DFT results

Cd₃MgS₃Se in R3m; PBEsol (remark: without LO-TO splitting); top zone-centre optical mode: 327 cm-1
Sn4S5Se2Te in Cm; PET-MAD-S 1.6 (machine-learned potential); lowest Γ-point phonon frequency excluding acoustic modes (imaginary reported as negative): 53.82 cm-1
BN in P-6m2, +1.5% uniaxial strain along [11-20]; rev-vdW-DF2; cell length a: 2.514 Å; lattice parameter c: 6.478 Å; calculated density: 2.304 g/cm3; mean nearest-neighbor separation: 1.450 Å; shortest B–neighbor distance in the first coordination shell: 1.450 Å; longest B–X distance (X = first-shell neighbor): 1.462 Å [observed: unstrained BN (phase not stated): density = 2.18 g/cm³ (polycrystal, pyrolytic BN, zero porosity); unstrained BN (α-BN, graphite type, P-6m2): a = 2.504, c = 6.674 Å]
O₄Se₂Ti₃ in C2; PBE; average volume per atom: 25.3 Å3/atom
Au₃InSe₂ in Pmmm; PET-OMAD-S (machine-learned potential) (remark: doubtful: it relaxed to a cell whose proportions differ from the given one's by over 8%); lowest Γ-point phonon frequency excluding acoustic modes (imaginary reported as negative): -161.5 cm-1
Mo₂Rh in Fm-3m; PBE; DOS within ~0.2 eV of E_F: 1.185 states/eV per atom; mean Fermi speed: 3.560 10⁵ m/s
Ga₃O₆Sc in Cm, +2.4% biaxial strain in the (001) plane; PBEsol; cell length a: 11.40 Å; b lattice parameter: 3.122 Å; lattice parameter c: 6.370 Å; calculated density: 5.359 g/cm3; mean nearest-neighbor separation: 1.914 Å; shortest Sc–neighbor distance in the first coordination shell: 1.983 Å
Al₂Ta in Fm-3m, on the lattice of MoAl2; PBEsol; DOS within ~0.2 eV of E_F: 0.970 states/eV per atom; mean Fermi speed: 4.197 10⁵ m/s